| crystal | symmetry | system | theory | result | measured |
|---|---|---|---|---|---|
| orthorhombic Hf2ZrAs | Cmcm | (0 2 1)-oriented surface | r2SCAN meta-GGA | surface energy 1.93 J/m2 | - |
| TiN | - | - | DFT (PBEsol) | shear modulus 202 GPa; Young's modulus 497 GPa | shear modulus 173 GPa (Brillouin scattering), Young's modulus 343 GPa |
| cubic Bi12SnO20 | I23 | Pb substitutional on Bi (PbBi) | the study of a defect (r2SCAN, along one configuration coordinate) | defect's Huang-Rhys factor 17.6; room-temperature width of the acceptor's emission band 0.55 eV | - |
| monoclinic Ni3RuGe4 | Pm | (1 0 -1)-oriented surface, spin-unpolarized | r2SCAN meta-GGA | surface energy 1.53 J/m2 | - |
| K2Th2Se5 | Cmcm | - | r2SCAN+rVV10 | net moment 0.00 μB/atom | - |
| triclinic Ti4Ta2Nb5 | P-1 | (0 1 -2)-oriented surface | r2SCAN meta-GGA | surface energy 2.25 J/m2 | - |
| cubic ordered Zr0.5Ti0.5 | Pm-3m | spin-unpolarized | r2SCAN+rVV10 | volume 19.8 Å³/atom | - |
| orthorhombic CdZn2Se2S | Cmc2_1 | - | r2SCAN+rVV10 | energy of formation -0.82 eV/atom | - |
| monoclinic Mn3ReO6 | Pc | - | r2SCAN meta-GGA | volume 10.8 Å³/atom | - |
| trigonal V3WAl2C2 | P3m1 | - | r2SCAN meta-GGA | elongation of the equilibrium shape 1.15; flatness of the equilibrium shape 1; share of the equilibrium shape on its main form of face 46 %; mean surface energy of the equilibrium shape 2.43 J/m²; formation energy of a 5 nm particle -0.216 eV per atom; sphericity of the equilibrium shape 0.92 | - |
| CoSn15Te16 | P1 | - | r2SCAN+rVV10 | volume 31.3 Å³/atom | - |
| orthorhombic CuGeAsSe | Pmn2_1 | - | HSE06 hybrid DFT | computed least direct gap 0.34 eV; computed band gap with spin-orbit coupling 0.31 eV | - |